Relaxed structures from a DFT study of Se on P's site at the P core of the 30° Shockley partial in InP (F-43m)

They can include metastable forms and reference structures, such as a clean host or a free molecule. Learned potentials proposed many of the starting structures, and made any amorphous part.

The defect in the dipole's cell (In288P287Se, net moment 1 μB), relaxed in r2SCAN:
576
Lattice="22.3452 -20.4671 0.9988 21.172 20.4671 -0.9253 0 0 16.707" pbc="T T T"
P 13.014 9.788 -0.41
In 27.554 7.236 -0.259
P 27.526 9.79 -0.26
In 15.441 10.626 -0.281
In 29.92 10.673 -0.349
P 15.472 13.19 -0.256
P 17.9 6.384 -0.233
P 25.152 6.379 -0.197
In 20.317 7.227 -0.196
P 20.294 9.784 -0.211
In 22.707 10.635 -0.206
P 22.716 13.192 -0.167
In 17.898 14.037 -0.176
In 25.125 14.052 -0.206
In 25.22 3.826 -0.138
P 17.967 16.596 -0.083
P 25.165 16.608 -0.117
In 20.394 17.464 -0.056
P 13.354 -0.443 0.047
In 22.947 0.416 0.021
In 28.003 -2.988 0.233
In 13.49 -2.99 0.254
In 11.149 -6.416 0.436
P 11.111 -3.873 0.406
P 32.973 -3.749 0.369
In 32.951 -6.338 0.482
P 8.743 -7.253 0.614
In 6.395 -2.98 0.73
In 35.416 -2.967 0.835
P 6.544 -0.42 0.891
In 4.167 0.444 0.964
P 42.943 -0.445 1.117
In 40.562 0.428 1.168
P 4.426 2.993 1.245
P 35.655 -0.419 1.262
In 6.88 3.816 1.311
P 6.933 6.379 1.427
In 35.965 3.912 1.504
P 35.982 6.452 1.547
In 9.371 7.192 1.611
P 11.883 2.932 1.729
P 33.549 3.155 1.712
In 31.148 7.308 1.696
P 31.135 9.85 1.724
In 11.8 10.66 1.661
In 14.3 3.824 1.84
P 14.248 6.382 1.76
P 28.768 6.4 1.826
In 16.673 7.224 1.845
P 16.661 9.785 1.819
In 26.316 10.631 1.835
P 19.184 2.974 1.947
In 28.815 3.845 1.882
P 21.529 6.375 1.9
In 23.938 7.225 1.89
P 23.909 9.78 1.88
In 19.081 10.631 1.876
P 19.102 13.191 1.914
P 26.305 13.184 1.875
In 21.52 14.047 1.93
Se 9.863 -0.589 1.992
P 31.309 -0.452 2.047
P 26.429 2.972 1.956
In 21.595 3.819 1.964
P 21.581 16.605 2.025
In 23.998 17.477 1.994
P 16.906 -0.424 2.13
P 24.185 -0.444 2.105
In 19.315 0.422 2.104
In 26.578 0.419 2.072
In 21.948 -16.618 2.249
In 12.254 0.436 2.166
In 33.547 0.677 2.15
P 19.535 -17.481 2.289
P 22.014 -14.06 2.333
In 24.432 -13.211 2.344
P 19.592 -7.236 2.343
In 22.003 -6.393 2.331
P 21.937 -3.838 2.252
In 17.081 -2.974 2.269
In 24.348 -2.996 2.265
In 17.218 -13.181 2.387
P 24.453 -10.651 2.369
P 17.212 -10.631 2.412
In 19.621 -9.789 2.367
In 26.876 -9.814 2.417
P 26.866 -7.252 2.382
In 14.744 -6.383 2.419
P 14.681 -3.828 2.357
P 29.244 -3.84 2.356
In 31.667 -2.982 2.41
In 12.368 -9.768 2.534
P 12.334 -7.212 2.55
In 29.287 -6.405 2.458
P 31.734 -10.694 2.56
P 34.168 -7.227 2.597
In 9.943 -3.148 2.559
In 7.533 -6.435 2.72
In 36.603 -6.415 2.821
P 7.533 -3.888 2.804
P 36.663 -3.849 2.908
In 39.113 -3.019 3.011
In 7.691 0.465 3.039
P 3.017 -0.43 3.08
In 0.619 0.431 3.148
P 39.364 -0.466 3.237
In 37 0.407 3.322
P 8.111 2.963 3.43
P 37.118 2.974 3.557
In 34.779 7.294 3.644
P 10.584 6.305 3.732
In 10.586 3.717 3.765
In 32.347 4.011 3.801
P 32.35 6.53 3.789
In 13.002 7.204 3.832
P 13.01 9.781 3.77
In 29.928 10.665 3.83
P 17.893 6.374 3.947
In 27.555 7.245 3.916
P 27.528 9.797 3.917
In 15.436 10.63 3.897
P 15.462 13.197 3.923
P 15.533 2.967 3.964
P 30.02 2.987 3.967
In 17.955 3.816 4.021
In 25.215 3.826 4.036
P 25.155 6.38 3.976
In 20.311 7.22 3.983
P 20.291 9.778 3.966
In 22.705 10.631 3.973
P 22.716 13.189 4.013
In 17.89 14.037 4.004
In 25.126 14.048 3.981
In 30.099 0.423 4.128
P 22.818 2.968 4.059
P 17.953 16.597 4.105
P 25.173 16.607 4.071
In 20.38 17.464 4.122
P 27.736 -0.458 4.197
P 20.573 -0.437 4.178
In 15.685 0.419 4.223
In 22.968 0.416 4.175
P 23.141 -17.477 4.334
In 25.567 -16.622 4.339
P 18.313 -3.837 4.348
In 20.715 -2.989 4.328
In 18.346 -16.618 4.389
P 25.637 -14.062 4.434
In 20.811 -13.206 4.425
P 23.218 -7.245 4.427
In 18.378 -6.39 4.428
P 25.574 -3.851 4.372
In 27.99 -3.004 4.419
P 13.259 -0.436 4.363
P 18.4 -14.06 4.463
In 28.065 -13.222 4.506
P 28.096 -10.656 4.519
P 20.823 -10.648 4.453
In 16.004 -9.789 4.506
In 23.238 -9.803 4.454
P 15.974 -7.239 4.486
In 25.636 -6.409 4.459
In 13.488 -2.987 4.455
P 13.597 -10.632 4.588
In 30.523 -9.812 4.629
P 30.533 -7.235 4.568
P 32.985 -3.756 4.553
In 11.132 -6.38 4.668
In 32.954 -6.346 4.661
P 11.087 -3.805 4.722
P 8.739 -7.254 4.799
In 6.415 -3.016 4.943
In 35.444 -3.002 4.998
P 6.638 -0.458 5.156
In 4.228 0.429 5.187
P 42.899 -0.442 5.283
In 33.545 0.671 5.303
P 35.782 -0.467 5.407
In 40.51 0.43 5.359
P 4.433 2.985 5.43
In 6.873 3.827 5.513
P 6.931 6.387 5.606
In 35.971 3.91 5.655
P 35.98 6.45 5.716
P 33.563 3.134 5.846
In 9.368 7.197 5.792
In 11.799 10.66 5.839
P 11.842 2.88 5.931
P 14.234 6.353 5.942
In 31.139 7.306 5.901
P 31.134 9.843 5.909
In 14.277 3.784 6.028
In 28.8 3.847 6.041
P 28.759 6.399 6
In 16.66 7.21 6.023
P 16.653 9.774 5.993
In 26.315 10.626 6.017
P 19.2 2.974 6.12
P 26.416 2.969 6.129
In 21.607 3.822 6.141
P 21.534 6.376 6.075
In 23.942 7.223 6.066
P 23.909 9.777 6.058
In 19.075 10.622 6.052
P 19.097 13.182 6.088
P 26.305 13.177 6.061
In 21.513 14.041 6.107
P 31.428 -0.409 6.193
P 21.57 16.599 6.197
In 23.983 17.473 6.175
P 24.155 -0.45 6.285
P 16.995 -0.441 6.262
In 19.381 0.424 6.255
In 26.538 0.416 6.271
In 21.938 -16.618 6.428
P 21.931 -3.841 6.428
In 17.114 -2.993 6.436
In 24.341 -3 6.443
P 19.522 -17.48 6.47
P 22.008 -14.06 6.51
In 24.427 -13.208 6.522
P 24.452 -10.648 6.547
In 19.618 -9.791 6.542
P 19.588 -7.238 6.519
In 21.999 -6.396 6.508
P 14.726 -3.864 6.51
P 29.257 -3.825 6.534
In 12.097 0.387 6.544
In 17.216 -13.184 6.56
P 17.209 -10.634 6.588
In 26.876 -9.81 6.601
P 26.869 -7.246 6.561
In 14.77 -6.414 6.584
In 29.292 -6.393 6.637
In 31.681 -2.948 6.583
P 31.732 -10.692 6.737
In 12.386 -9.834 6.69
P 12.378 -7.294 6.687
P 34.165 -7.229 6.778
In 7.536 -6.45 6.914
In 9.927 -3.103 6.927
In 36.597 -6.406 7.006
P 7.529 -3.908 7.024
P 36.641 -3.84 7.11
In 39.085 -2.999 7.192
P 2.978 -0.433 7.24
In 0.593 0.435 7.297
In 7.669 0.44 7.346
P 39.268 -0.438 7.422
In 36.884 0.468 7.567
P 8.091 2.963 7.615
P 37.091 3.016 7.746
P 9.938 -0.636 7.764
In 34.773 7.266 7.828
P 10.58 6.313 7.91
P 13.009 9.781 7.946
In 10.569 3.728 7.96
In 32.349 3.907 7.966
P 32.358 6.454 7.954
In 13 7.205 8.01
In 29.917 10.648 8.014
P 15.566 2.971 8.135
P 29.992 2.999 8.131
P 17.902 6.385 8.121
In 27.552 7.227 8.101
P 20.291 9.782 8.143
P 27.522 9.778 8.097
In 15.435 10.626 8.072
P 15.464 13.191 8.095
In 30.157 0.457 8.244
P 22.823 2.967 8.24
In 17.977 3.832 8.192
In 25.222 3.822 8.22
P 25.151 6.375 8.156
In 20.319 7.226 8.159
In 22.705 10.63 8.151
P 22.707 13.186 8.191
In 17.889 14.037 8.175
In 25.115 14.041 8.162
P 27.776 -0.443 8.346
P 17.951 16.597 8.266
P 25.14 16.593 8.252
In 20.374 17.466 8.294
P 20.571 -0.436 8.369
In 15.869 0.434 8.361
In 22.965 0.414 8.368
P 23.135 -17.476 8.509
In 25.563 -16.619 8.521
P 18.319 -3.841 8.532
P 25.576 -3.845 8.548
In 20.719 -2.988 8.508
P 13.536 -0.492 8.453
In 18.331 -16.612 8.57
P 18.393 -14.055 8.642
P 25.634 -14.06 8.609
In 20.805 -13.203 8.603
P 20.82 -10.645 8.63
In 23.236 -9.8 8.631
P 23.217 -7.242 8.604
In 18.379 -6.395 8.609
In 25.635 -6.404 8.636
In 13.556 -3.046 8.621
In 27.992 -2.99 8.592
In 28.066 -13.233 8.696
P 28.095 -10.664 8.7
In 15.998 -9.802 8.687
P 15.976 -7.251 8.671
P 30.531 -7.236 8.746
P 32.977 -3.752 8.73
P 13.594 -10.656 8.774
In 30.521 -9.813 8.807
In 11.188 -6.571 8.819
In 32.95 -6.337 8.838
P 11.237 -4.062 8.838
P 8.747 -7.282 8.981
In 6.362 -2.993 9.13
In 35.418 -2.933 9.194
P 6.428 -0.444 9.36
P 42.898 -0.441 9.441
In 4.087 0.454 9.385
In 40.516 0.43 9.499
P 35.609 -0.395 9.608
P 4.413 2.996 9.616
In 6.878 3.795 9.716
P 6.93 6.364 9.796
In 35.928 3.894 9.867
P 35.974 6.44 9.908
P 10 -0.657 10.016
P 33.524 3.124 10.042
In 9.365 7.194 9.975
In 11.797 10.662 10.016
P 11.904 2.905 10.077
P 14.252 6.376 10.113
In 31.149 7.284 10.056
P 31.14 9.823 10.081
In 14.31 3.815 10.195
P 28.767 6.384 10.181
In 16.673 7.225 10.199
In 23.946 7.228 10.246
P 16.658 9.785 10.17
P 23.914 9.782 10.235
In 19.078 10.631 10.229
In 26.322 10.634 10.193
P 26.32 13.186 10.232
P 31.267 -0.459 10.346
P 19.205 2.978 10.298
P 26.431 2.966 10.313
In 21.611 3.826 10.318
In 28.824 3.828 10.252
P 21.538 6.38 10.253
P 19.091 13.189 10.266
In 21.507 14.043 10.286
In 26.576 0.413 10.434
P 21.551 16.599 10.377
In 23.962 17.47 10.355
P 17.015 -0.435 10.48
P 24.182 -0.445 10.465
In 12.277 0.384 10.476
In 19.395 0.429 10.461
P 19.516 -17.481 10.642
In 21.929 -16.615 10.603
P 21.934 -3.838 10.609
In 17.128 -2.987 10.623
In 24.345 -2.997 10.621
P 22.004 -14.058 10.685
In 17.207 -13.188 10.744
In 24.423 -13.21 10.699
P 24.446 -10.651 10.723
In 19.616 -9.792 10.722
P 26.858 -7.255 10.738
P 19.589 -7.237 10.701
In 22 -6.393 10.687
P 14.748 -3.869 10.714
P 29.232 -3.847 10.711
In 33.508 0.659 10.677
P 17.206 -10.637 10.771
In 26.871 -9.817 10.779
In 14.774 -6.419 10.771
In 29.279 -6.407 10.814
In 31.649 -2.963 10.752
P 31.73 -10.693 10.914
In 12.395 -9.856 10.892
P 12.395 -7.325 10.908
In 10.001 -3.117 10.853
P 34.165 -7.226 10.953
In 7.55 -6.417 11.084
In 36.598 -6.406 11.174
P 7.577 -3.873 11.165
P 36.656 -3.843 11.263
In 39.103 -3.012 11.365
P 2.893 -0.438 11.438
In 7.89 0.339 11.378
In 0.527 0.441 11.495
P 39.356 -0.461 11.586
In 36.973 0.377 11.685
P 8.162 2.892 11.778
P 37.097 2.958 11.915
In 34.78 7.28 12.015
In 10.614 3.712 12.118
P 10.594 6.304 12.077
P 32.353 6.515 12.148
P 13.012 9.786 12.122
In 32.382 3.99 12.161
In 13.006 7.209 12.182
In 15.436 10.634 12.249
In 29.931 10.656 12.182
P 15.56 2.976 12.311
P 30.043 2.966 12.323
P 17.904 6.384 12.298
P 25.16 6.378 12.333
In 20.319 7.227 12.335
In 27.561 7.238 12.273
P 20.294 9.784 12.318
P 27.531 9.789 12.271
In 22.708 10.635 12.325
P 15.459 13.199 12.273
In 25.125 14.051 12.329
P 22.825 2.97 12.418
In 17.973 3.827 12.369
In 25.224 3.823 12.395
P 22.715 13.191 12.362
In 17.886 14.04 12.358
P 25.169 16.604 12.409
In 15.766 0.428 12.528
In 22.985 0.418 12.549
In 30.126 0.389 12.477
P 17.943 16.599 12.459
In 20.367 17.466 12.479
P 13.395 -0.451 12.609
P 27.742 -0.456 12.558
P 20.591 -0.433 12.563
P 23.12 -17.472 12.686
In 18.317 -16.623 12.743
In 25.551 -16.612 12.703
P 25.568 -3.851 12.729
P 18.324 -3.836 12.722
In 20.724 -2.985 12.693
P 18.392 -14.063 12.82
P 25.63 -14.054 12.788
In 20.802 -13.206 12.781
P 20.817 -10.647 12.81
In 23.232 -9.802 12.809
P 23.212 -7.244 12.784
In 18.382 -6.389 12.792
In 25.631 -6.408 12.815
In 13.509 -3.004 12.773
In 27.984 -3.001 12.773
In 28.066 -13.234 12.874
P 28.097 -10.664 12.876
In 16.005 -9.791 12.871
P 15.981 -7.242 12.862
P 30.535 -7.233 12.92
P 32.989 -3.738 12.897
P 13.605 -10.649 12.976
In 30.523 -9.811 12.984
In 11.165 -6.444 12.97
In 32.953 -6.326 13.011
P 11.149 -3.91 12.966
P 8.755 -7.268 13.148
In 6.399 -2.964 13.276
In 35.455 -2.98 13.363
P 6.524 -0.419 13.429
In 4.159 0.437 13.491
In 33.593 0.652 13.49
P 42.873 -0.442 13.654
In 40.49 0.428 13.719
P 35.834 -0.476 13.819
P 4.431 2.986 13.774
In 6.904 3.759 13.857
In 35.959 3.905 14.018
P 6.941 6.341 13.955
P 35.986 6.448 14.087
In 9.37 7.185 14.138
P 9.802 -0.579 14.195
P 33.574 3.101 14.217
In 11.797 10.662 14.19
P 11.898 2.913 14.259
P 14.252 6.376 14.288
In 31.148 7.303 14.256
P 16.661 9.786 14.344
P 31.138 9.843 14.266
In 14.3 3.812 14.371
In 28.822 3.836 14.388
P 21.536 6.379 14.429
P 28.768 6.393 14.357
In 16.673 7.225 14.373
In 23.945 7.228 14.419
P 23.914 9.782 14.41
In 19.081 10.63 14.404
In 26.321 10.636 14.366
P 19.101 13.188 14.44
P 26.317 13.187 14.404
P 19.198 2.978 14.476
P 26.431 2.969 14.49
In 21.606 3.824 14.495
In 21.517 14.045 14.457
P 21.575 16.602 14.546
In 23.989 17.474 14.513
P 16.969 -0.429 14.636
P 31.481 -0.386 14.554
In 19.361 0.427 14.627
In 26.561 0.416 14.638
P 24.171 -0.445 14.661
In 12.063 0.363 14.652
P 19.511 -17.481 14.82
In 21.925 -16.615 14.781
P 21.933 -3.837 14.795
In 17.098 -2.98 14.796
In 24.344 -2.996 14.803
P 22.005 -14.057 14.863
In 17.216 -13.181 14.92
In 24.423 -13.204 14.876
P 24.452 -10.645 14.899
In 19.619 -9.787 14.903
P 19.588 -7.233 14.885
P 26.871 -7.244 14.913
In 14.759 -6.39 14.945
In 21.999 -6.392 14.868
P 14.705 -3.839 14.877
P 29.263 -3.824 14.882
In 31.68 -2.917 14.921
P 17.21 -10.63 14.955
In 26.876 -9.808 14.952
In 29.294 -6.39 14.987
In 9.926 -2.946 15.032
P 31.733 -10.7 15.088
In 12.381 -9.806 15.063
P 12.366 -7.263 15.06
P 34.164 -7.225 15.127
In 7.545 -6.412 15.246
P 7.559 -3.875 15.332
In 36.599 -6.413 15.362
P 36.651 -3.851 15.466
In 39.091 -2.999 15.554
P 2.968 -0.432 15.58
In 7.903 0.367 15.551
In 0.59 0.437 15.657
P 39.31 -0.445 15.812
In 36.933 0.464 15.921
P 8.134 2.921 15.972
P 37.107 3.012 16.1
In 34.772 7.294 16.184
In 10.586 3.728 16.271
In 32.371 3.909 16.301
P 10.592 6.315 16.257
P 32.366 6.458 16.319
In 13.007 7.212 16.354
P 15.55 2.977 16.489
P 30.012 3.004 16.495
In 17.963 3.827 16.546
In 30.206 0.462 16.59
P 22.819 2.969 16.595
P 20.547 -0.432 16.741
P 27.818 -0.437 16.717
In 15.738 0.426 16.698
P 23.137 -17.473 16.855
In 18.343 -16.612 16.926
In 25.566 -16.617 16.859
P 18.299 -3.829 16.897
P 25.586 -3.841 16.903
In 20.705 -2.985 16.868
P 18.402 -14.055 16.997
P 25.637 -14.058 16.959
In 20.812 -13.202 16.959
In 28.073 -13.236 17.027
P 28.099 -10.667 17.046
P 20.827 -10.645 16.985
In 15.994 -9.782 17.045
In 23.241 -9.798 16.986
P 15.961 -7.229 17.036
P 23.224 -7.24 16.959
In 18.368 -6.384 16.969
In 25.642 -6.4 16.988
P 13.586 -10.623 17.148
P 30.533 -7.237 17.096
In 30.524 -9.816 17.156
